Task: estimate the HSE06 result for a Ga dangling bond (backed by three N) with the Ga replaced by Si, near the interface of SiO2 on the polar faces of Al0.25Ga0.75N (in Al0.25Ga0.75N, 0.6 Å from the metal-polar Al0.25Ga0.75N(0001)/SiO2 interface (no. 1)) (remark: one site in one model; one charge is only metastable; the defect moves or rebonds away from this site; the carrier is trapped on other atoms nearby; this method missed its lab check).
Answer: (0/-2) charge transition level above the VBM of Al0.25Ga0.75N 4.06 eV and (-1/-2) charge transition level above the VBM of Al0.25Ga0.75N 4.06 eV